First-principles data

Crystal & Space group & System & Theory & Calculated maximum bandgap in the neighbourhood of the Fermi energy [eV] & Calculated electronic gap between occupied and empty levels [eV] \\
\hline
Ca$_{4}$NAsTe & No. 63 & phosphorus dopant on an arsenic site, 1 in every 4 substituted & hybrid DFT (HSE06) & 1.535 & 1.535 \\
Sn$_{4}$Ge$_{4}$S$_{3}$Se$_{5}$ & No. 6 & - & r2SCAN+rVV10 & 1.052 & 1.052 \\